First-principles data

When NpF<sub>4</sub> in Pm-3m, No. 221 is calculated with r2SCAN, the ΔE<sub>f</sub> is -3.96 eV atom⁻¹.
We ran r2SCAN on CsCo(CO3)2 in R-3 and found that its ΔE<sub>f</sub> is -1.52 eV atom⁻¹.
When Fe<sub>4</sub>B in P2<sub>1</sub>/c, No. 14 is calculated with r2SCAN, the ΔE<sub>f</sub> is -0.10 eV atom⁻¹.
We ran r2SCAN on TiFeCoAl in F-43m, No. 216 and found that its ΔE<sub>f</sub> is -0.47 eV atom⁻¹.
We ran PBE on Mn2TeO6 in P42/mnm and found that its ΔE<sub>f</sub> is -1.37 eV atom⁻¹.
We ran r2SCAN on AuCd in I2<sub>1</sub>3, No. 199 and found that its ΔE<sub>f</sub> is -0.21 eV atom⁻¹. As measured, AuCd (phase not stated) has a formation enthalpy of -0.201 eV/atom (298.15 K).
When KTiF<sub>5</sub> in Imm2, No. 44 is calculated with r2SCAN, the ΔE<sub>f</sub> is -3.56 eV atom⁻¹.
We ran r2SCAN on HfAuGa in P-6m2, No. 187 and found that its ΔE<sub>f</sub> is -0.57 eV atom⁻¹.
We ran r2SCAN+rVV10 on Li<sub>4</sub>Cu<sub>2</sub>S<sub>3</sub> in Fmmm, No. 69 and found that its ΔE<sub>f</sub> is -1.04 eV atom⁻¹.
We ran PBE on AlSiO2(PO4) in I222 and found that its ΔE<sub>f</sub> is -2.62 eV atom⁻¹.
We ran PBE on Eu<sub>2</sub>AlTaO<sub>6</sub> in C2/m, No. 12 and found that its ΔE<sub>f</sub> is -3.02 eV atom⁻¹.
We ran HSEsol on tetragonal GeS<sub>2</sub> in I-42d, No. 122 and found that its ΔE<sub>f</sub> is -0.38 eV atom⁻¹. Experiment gives GeS2 (phase not stated) a formation enthalpy of -125.4 kJ/mol (298 K).
When GaCrSe3 in C2/m is calculated with PBE, the ΔE<sub>f</sub> is -0.50 eV atom⁻¹.
When TiWGeC in P6<sub>3</sub>mc, No. 186 is calculated with r2SCAN, the ΔE<sub>f</sub> is -0.45 eV atom⁻¹.
We ran r2SCAN on BaB<sub>2</sub>Se<sub>6</sub> in Cmce, No. 64 and found that its ΔE<sub>f</sub> is -0.70 eV atom⁻¹.
We ran r2SCAN on Sr<sub>2</sub>SiS<sub>4</sub> in P2<sub>1</sub>, No. 4 and found that its ΔE<sub>f</sub> is -1.78 eV atom⁻¹.